Computed values

| formula | case | method | remark | reactive adsorption energy relative to the gas-phase molecule (negative = exothermic) [eV] |
|---|---|---|---|---|
| SiMe3(NMe2) adsorbed on bare rutile GeO2(110) | coverage 0.93 per nm², reacted: split into SiC3H9 (on O) and C2H6N (on Ge), 1 Si-N bond opened | r²SCAN+rVV10 | not checked against measurements; depends on the slab's thickness; other products may be lower | -2.25 |
| InMe3 adsorbed on bare anatase TiO2(001) | coverage 0.78 per nm², reacted: split into InCH3 (on O) and 2 × CH3 (on Ti), 2 In-C bonds opened | HSE06-D3//r²SCAN+rVV10 | not checked against measurements; the real surface's reconstruction is left out; the surface is metastable, as it has a lower form; other products may be lower | -2.85 |
| O<sub>2</sub> adsorbed on the (10-10) face of β-Si<sub>3</sub>N<sub>4</sub> carrying 4.5 × 10¹⁴ cm⁻² NH<sub>2</sub> and 4.5 × 10¹⁴ cm⁻² NH | coverage 0.76 per nm², reacted: split into O (on Si) and NOH2 (with NH2 from the surface, unbound), 1 O-O bond opened | HSE06-D3//r²SCAN+rVV10 | not checked against measurements; other products may be lower | 0.13 |
| SiH2(NEt2)2 adsorbed on bare Pd(111) | coverage 0.61 per nm², reacted: split into SiC8H21N2 (on Pd) and H (on Pd), 1 Si-H bond opened | r²SCAN+rVV10 | this method missed its lab check; other products may be lower | -3.94 |